## Zn₂SeTe(112̄0) surface in P3m1, 8.2 Å film
PW91 results
ionization energy: 5.5 eV

## AlGaIn₂N₄ in P2₁, neutral N vacancy (next to 1 Ga and 3 In), 32-atom cell, from the pure elements
GGA-PBEsol results
E_form: 1.7 eV

## InGaSb2 in P3m1, (11-20) surface, 4.4 Å film
GGA-PBE results
conduction band minimum below the vacuum level: 3.7 eV

## Sn₂SSe₃ in Pc, two-dimensional (2D) nanosheet, 1 layer
r²SCAN results
remark: doubtful: it includes the strain energy of another functional's geometry
enthalpy of formation: -0.4 eV/atom

## Al₃As₂Sb(100) surface in Imm2, 6.2 Å film
GGA-PBEsol results
surface energy σ: 0.8 J/m^2

## AuIn2AgSn in Amm2
PET-OMAD-S (machine-learned potential) results
highest Γ-point phonon frequency of the simulation cell: 129.7 cm^-1

## ZrHfPb₂O₆ in Imm2
r²SCAN results
hole conductivity effective mass (directional harmonic mean): 0.602 m0

## AlGa₃N₃P in P3m1, neutral N vacancy (site 3 of 3), 32-atom cell, from the pure elements
GGA-PBEsol results
E_form: 2.9 eV

## Cu₃Fe(110) surface in P4/mmm, 5.4 Å film
DFT-LDA results
remark: doubtful: it includes the strain energy of another functional's geometry
surface energy σ: 2.6 J/m^2

## BaNa₂Si₄ in Ima2, Sr-on-Na substitution (13-fold site), 1 in 8
BLYP results
remark: doubtful: it includes the strain energy of another functional's geometry
substitutional energy: -0.1 eV

## Mo₃CrC₂N₂(112̄0) surface in P6̄m2, 7.1 Å film
DFT-LDA results
remark: doubtful: it includes the strain energy of another functional's geometry
surface energy σ: 3.4 J/m^2

## ZnMg₂(001) surface in C2/m, 14.2 Å film
MACE-MPA-0 (machine-learned potential) results
surface energy σ: 0.7 J/m^2

## MoNb₂Si₆(001) surface in C222, 19.6 Å film
r²SCAN results
surface energy σ: 2.2 J/m^2

## zinc-blende CdTe in F-43m, neutral Te vacancy, 32-atom cell, Cd-rich
GGA-PBE results
E_form: 1.6 eV

## chalcopyrite silver aluminum telluride(110) surface, 6.6 Å film
HSE06@PBE results
computed band gap Eg: 1.2 eV
experimental value: bulk AgAlTe2 (chalcopyrite, I-42d): band gap = 2.35 eV

## WMoP2I2 in Pmc21
r2SCAN+D3(BJ) results
unit-cell edge length a: 3.434 Å
b-axis length: 12.69 Å
lattice parameter c: 6.181 Å
mass density: 7.341 g/cm3
⟨dNN⟩: 2.523 Å
mean bond length at the W site for 8-fold coordination: 2.699 Å

## ZrTaSnSe2S4, sheet
GGA-PBE results
electronic DOS in a window of about ±0.4 eV centered on the Fermi energy: 0.267 states/eV per atom
enthalpy of mixing from the two-dimensional end members ZrTaSnS₆ and ZrTaSnSe₆ of the same structure type: -0.327 meV atom⁻¹

## CdZnW2O8 in P2, neutral O vacancy (site 1 of 4), 24-atom cell
GGA-PBEsol results
average outward displacement of the defect's nearest neighbors: -0.219 Å
maximum host-atom displacement: 0.857 Å

## Li₂H₂SeO₅ in P2₁
HSE06@PBE results
computed maximum bandgap in the neighbourhood of the Fermi energy: 6.240 eV
computed electronic gap between occupied and empty levels: 6.240 eV

## dinickel germanide(112̄0) surface in P6₃/mmc, 6.0 Å film
revPBE results
work function φ: 4.5 eV

## CrVP₂Se₈ in C2, two-dimensional (2D) nanosheet, 2 layers
HSE results
magnetic moment: 0.4 μB/atom

## Sn₂Si₄C₅Ge in P3m1, neutral C vacancy (site 2 of 5), 36-atom cell
GGA-PBE results
average outward displacement of the defect's nearest neighbors: -0.219 Å
maximum host-atom displacement: 1.271 Å

## Hf₅N₅O₂ in C2/m, neutral N vacancy (site 3 of 3), 36-atom cell
optB88-vdW results
electronic DOS in a window of about ±0.4 eV centered on the Fermi energy: 0.121 states/eV per atom

## Ag₂CsI₃ in Cmcm
GGA-PBEsol results
electron effective mass m*: 0.26 m0

## B2PN in Cm
r²SCAN results
remark: doubtful: it includes the strain energy of another functional's geometry
enthalpy of formation: -0.5 eV/atom

## M'-LuTaO4 in P2/c
GGA-PBE results
electron effective mass m*: 2.03 m0

## CsCl-type RuTi(110) surface, 6.5 Å film
GGA-PBE results
work function φ: 4.6 eV

## Ga₃AlAs₄(010) surface in Cm, 7.9 Å film
PET-MAD-S 1.6 (machine-learned potential) results
surface energy σ: 0.6 J/m^2

## InLiCs₂Cl₄ in P4mm, Te-on-Cl substitution (next to 1 Li), 1 in 16
r2SCAN0 results
remark: doubtful
computed maximum bandgap in the neighbourhood of the Fermi energy: 2.292 eV

## AgW₂(001) surface in Fmmm, 13.9 Å film
GGA-PBEsol results
electronic DOS in a window of about ±0.2 eV centered on the Fermi energy: 0.816 states/eV per atom

## titanium aluminide(010) surface in C2/m, 7.3 Å film
GGA-PBEsol results
work function φ: 3.5 eV

## molybdenum monoarsenide in P6₃/mmc, neutral As self-interstitial, 32-atom cell, Mo-rich
PET-MAD-S 1.6 (machine-learned potential) results
E_form: 5.1 eV